Calculated properties

We ran r²SCAN-D4//ωB97X-D3(BJ) on the loss of OAc from La(OAc)₃ to give La(OAc)₂ in the gas phase (remark: not checked against measurements) and found that its bond strength (BDE, 0 K) is 5.53 eV.